Calculations on the (100) surface of Sr2CuO2ClBr (I4mm) (3.9 Å film) with MACE-MPA-0 (machine-learned potential) yield a γ_surf of 0.59 J m⁻².
With hybrid DFT (HSE06), we obtain for indium at the palladium position (next to 3 Ga and 6 La) in LaPdGa (P-62m, hexagonal) (16.7% In substitution) a D(E) averaged from about 0.4 eV below to about 0.4 eV above E_F of 0.527 states/eV per atom.
With DFT (r2SCAN), we obtain for a neutral cobalt antisite on the molybdenum site (next to 2 Co, 8 Mo and 2 Pt) in Mo6CoPt (P4/mmm, tetragonal) (32-atom supercell) a mean outward displacement of first-shell atoms from the defect site of -0.079 Å and a max. displacement of host atoms of 0.155 Å.
Calculations on Al4PAsSb2(11-20) (P3m1, trigonal) (t_film = 8.3 Å) with optB88-vdW yield a calculated E_g of 1.37 eV.
Calculations on MgCd2ZnTe4 (Cm, monoclinic) with MACE-MPA-0 (machine-learned potential) yield an E_f of -0.58 eV/atom.
With DFT (r2SCAN), we obtain for Ti2TaW2Mo4(100) (C2/m, monoclinic) (t_film = 19.1 Å) a calculated E_g of 0.00 eV.
Calculations on a neutral oxygen vacancy (6-fold site) in BaTi4O6 (P4/mmm, tetragonal) (33-atom supercell, referenced to the pure elements) with SevenNet-0 (machine-learned potential) yield a defect formation enthalpy ΔH_f of 5.04 eV.
Calculations on Lu3ScH4O4Se4 (Cm) with MACE-MPA-0+D3(BJ) (machine-learned potential) yield an E_f of -2.10 eV/atom.
With DFT-PBEsol, we obtain for ScGaO3(10-10) (P63/mmc, hexagonal) (t_film = 5.7 Å) a CBM depth below vacuum of 4.38 eV.
Calculations on indium at the germanium position in BeAg2GeS4 (I-4, tetragonal) (1/4 substitution) with hybrid DFT (HSE06) (remark: doubtful: it includes the strain energy of another functional's geometry) yield an energy of substitution of 0.84 eV.
Calculations on lead at the germanium position in orthorhombic perovskite ZnGeO3 (1/8 substitution) with DFT (LDA) (remark: doubtful: it includes the strain energy of another functional's geometry) yield an energy of substitution of 3.59 eV.
With DFT-PBEsol, we obtain for the (001) surface of Ti2Fe3Pt4 (C2/m) (15.3 Å film) a net magnetic moment μ of 0.87 μB/atom.
With r2SCAN+rVV10, we obtain for a neutral silicon vacancy in CaAlSiN3 (P21, monoclinic) (36-atom supercell) a calculated largest gap near E_F of 2.265 eV and a calculated E_LUMO − E_HOMO of 0.374 eV. As measured, undoped CaAlSiN3 (orthorhombic, Cmc21) has a band gap of 4.91 eV.
Calculations on hafnium at the yttrium position in Ca2YAu3 (C2/m, monoclinic) (1/4 substitution) with mBEEF yield a D(E) averaged from about 0.4 eV below to about 0.4 eV above E_F of 0.551 states/eV per atom.
With DFT-PBEsol, we obtain for TiNbMo5 (Fmm2, orthorhombic) an average volume per atom of 15.7 Å³/atom.
With DFT-PBEsol, we obtain for the (001) surface of RhAsS (P213) (11.5 Å film) a γ_surf of 1.33 J m⁻².
Calculations on a neutral Te vacancy (site 6 of 7) in Cd3Zn4Te7 (R3m) (42-atom cell, from the pure elements) with DFT (r2SCAN) yield a defect formation enthalpy ΔH_f of 2.66 eV.
Calculations on cobalt at the indium position in spinel CdIn2O4 (Fd-3m, cubic) (12.5% Co substitution) with hybrid DFT (HSE06) yield a lattice constant a of 9.081 Å, an average bond length at the dopant site (6 nearest neighbors) of 1.967 Å and a volume change per atom of -3.515 %.
With MACE-MPA-0 (machine-learned potential), we obtain for IrBi2(001) (C2/m, monoclinic) (t_film = 11.4 Å) a γ_surf of 0.39 J m⁻².
Calculations on a neutral titanium antisite on the cobalt site (next to 5 Co, 1 Ni and 7 Ti) in Ti5Co6Ni (C2/m, monoclinic) (24-atom supercell, referenced to the pure elements) with DFT-PBEsol yield a defect formation enthalpy ΔH_f of 1.30 eV.
Calculations on Fe3Co2Pt(10-10) (P-3m1, trigonal) (t_film = 10.5 Å) with PBEsol+DMFT yield a calculated E_g of 0.00 eV.
Calculations on magnesium at the indium position in Y3IrPdAgIn3 (P3, trigonal) (1/9 substitution) with DFT (r2SCAN) yield a D(E) averaged from about 0.4 eV below to about 0.4 eV above E_F of 0.525 states/eV per atom.
With DFT (r2SCAN), we obtain for cobalt at the gold position in Ba3Au2Zn2As4 (P-3m1, trigonal) (1/6 substitution) a total magnetic moment per cell of 2 μB and a maximum local spin moment of 1.811 μB.
With DFT-PBEsol, we obtain for LaYPS(11-20) (R3m, rhombohedral) (t_film = 4.0 Å) a work function Φ of 2.60 eV.
Calculations on indium at the strontium position in cubic double perovskite Sr2AlTaO6 (25% In substitution) with hybrid DFT (HSE06) yield a calculated E_LUMO − E_HOMO of 0.000 eV.
With r2SCAN+rVV10, we obtain for Lu substituting for W (6-fold site) in La2W2O9 (P-1) (1 in 4) (remark: doubtful: it includes the strain energy of another functional's geometry) an energy of substitution of 4.20 eV.
Calculations on a neutral palladium vacancy (next to 2 Ag and 10 Pd) in Pd7Ag (Fm-3m, cubic) (32-atom supercell) with DFT-PBEsol yield a D(E) averaged from about 0.4 eV below to about 0.4 eV above E_F of 1.375 states/eV per atom.
Calculations on MgSc2Hf (R-3m) with DFT-PBEsol yield an E_f of 0.01 eV/atom.
Calculations on Sc3Pd2Cu (P4/mmm, tetragonal) with SevenNet-l3i5 (machine-learned potential) yield a VRH shear modulus G of 23.16 GPa, a polycrystalline Young's modulus (Hill) of 64.70 GPa, an elastic constant C11 of 140.7 GPa, an elastic constant C12 of 88.96 GPa, an elastic constant C13 of 88.55 GPa and an elastic constant C33 of 128.8 GPa.
Calculations on V5Mo4Rh(110) (P4/mmm, tetragonal) (t_film = 6.4 Å) with MACE-MPA-0 (machine-learned potential) yield a γ_surf of 2.59 J m⁻².
With hybrid DFT (HSE06), we obtain for rock salt CaPo a VRH shear modulus G of 22.24 GPa, a polycrystalline Young's modulus (Hill) of 54.56 GPa, an elastic constant C44 of 17.08 GPa, a Poisson's ratio (Voigt–Reuss–Hill average) of 0.227, a polycrystalline P-wave velocity of 3.261 km s⁻¹ and a polycrystalline shear wave velocity of 1.939 km s⁻¹.
Calculations on WPt12(001) (Im-3, cubic) (t_film = 11.1 Å) with hybrid DFT (HSE06) yield a calculated E_g of 0.00 eV.